vanadium dioxide (VO2) (space group #60) was studied in DFT-LDA, where its magnetization M equals 0.33 Bohr magnetons per atom. Within TM, YCr2Si2 (space group #139) ((001) plane strained biaxially by +2%, remaining dimensions unchanged) is found to have a magnetization M of 0.00 Bohr magnetons per atom.